With RPBE//rev-vdW-DF2, we obtain for the reaction Rh(hfac)(CO)2* → Rh(CO)2* + hfac* on Rh(211) precovered with 10.1 H per nm² (1.78 nm² cell, hfac: hexafluoroacetylacetonate) (remark: the barrier may be far too high, as the path may not begin at the reactant's lowest pose; DFT didn't follow the whole path; it binds differently on the clean surface; the clean surface's value is doubtful) a transition-state energy relative to that on the clean surface, both referenced to the gas phase of 1.67 eV. With optB88-vdW//rev-vdW-DF2, we obtain for N2O(a) → N2(a) + O(a) on Ru(0001) precovered with 1.3 2,3-dimethylbutadiene/nm² (1.59 nm² cell, dmbd: 2,3-dimethylbutadiene) (remark: the same calculation in rev-vdW-DF2 missed its lab check on clean surfaces' barriers; the clean surface's value is doubtful; the clean surface's cell may differ in width) a transition-state energy relative to that on the clean surface, both referenced to the gas phase of -0.05 eV. With rev-vdW-DF2, we obtain for the reaction chd* → cyclo[CH2CHCHCHCHCH]* + H* on Ir(111) precovered with 1.9 (EtCp) per nm² (1.61 nm² cell, chd: 1,3-cyclohexadiene) (remark: this method missed its lab check on clean surfaces' barriers; the clean surface's cell may differ in width) a transition-state energy relative to that on the clean surface, both referenced to the gas phase of 0.46 eV. Calculations on the reaction Mo(C6H6)(CO)3* + O* → Mo(CO)3* + cyclo[CH(O)CHCHCHCHCH]* on Mo(110) precovered with 9.1 O per nm² (slab cell with a surface area of 1.75 nm²) with optB88-vdW//rev-vdW-DF2 (remark: the same calculation in rev-vdW-DF2 missed its lab check on clean surfaces' barriers; the path's real top is probably higher; only an estimate, as no saddle converged; the clean surface's cell may differ in width; the clean surface's value is doubtful) yield a transition-state energy relative to that on the clean surface, both referenced to the gas phase of 2.39 eV.